Calculated properties

[rev-vdW-DF2] niobium pentaiodide (NbI5) [P-1, no. 2] (remark: has imaginary modes): shortest I-Nb distance = 2.660 Å